formula & system & theory & electron affinity χ [eV] \\
\hline
FePTe$_3$ & freestanding sheet & GGA-PBE & 4.6 \\